Computed values

[hybrid DFT (HSE06)] m-HfO2, Ba_Hf–Sr_Hf, in its lowest form at each charge (remark: not checked against measurements): lowest principal value of the elastic dipole tensor for q = -2, EF = E_VBM (positive = expansive) = 24.1 eV, P2 (principal elastic dipole components ordered P1 ≤ P2 ≤ P3, positive = expansive), q = -2, EF = E_VBM = 36.3 eV, P1 in the -2 charge state for EF = Ev (elastic dipole principal values ordered P1 ≥ P2 ≥ P3, positive for dilatation of the crystal) = 57.7 eV